First-principles data

Crystal; System; Functional; Remark; Average Br–Si ICOHP of added Br bonded to 1 Si [eV]; ⟨ICOBI⟩(Br–Si), added Br, CN_Si = 1
rearranged, initially bare β-Si3N4(0001) with 0.7 N/nm² each replaced by 3 Br; 1.50 nm² cell; r²SCAN+rVV10; "a rebuilt layer, which a real surface needn't reach; from a provisional projection"; -7.17; 0.94